r2SCAN on HSE06 geometries gives a nearest-neighbor Zn(Al)–Hf(Al) pair in aluminium nitride (charge -1, spin 1/2, about Cs symmetry, nucleus: Zn with 4 N at 2.00 to 2.05 Å, part of the defect, 3.05 Å from the atom with the most spin) (remark: the isotropic part lacks core polarization) an isotropic hyperfine coupling constant of ⁶⁷Zn of -0.69 MHz and a ⁶⁷Zn anisotropic hyperfine constant b (A∥ = a + 2b) of 0.06 MHz. r2SCAN on HSE06 geometries predicts that a nearest-neighbor W(In)–Li(Zn) pair in indium gallium zinc oxide [P2/m] (Ga and Zn ordered in rows, charge 0, spin 1, on the In site with 6 O at a mean 2.19 Å, about C1 symmetry, nucleus: Zn with 4 O at 1.96 to 2.03 Å, 3.55 Å from the atom with the most spin) (remark: sensitive to the k-mesh; the isotropic part lacks core polarization) has an isotropic hyperfine coupling constant of ⁶⁷Zn of 3.63 MHz and a ⁶⁷Zn anisotropic hyperfine constant b (A∥ = a + 2b) of 0.18 MHz.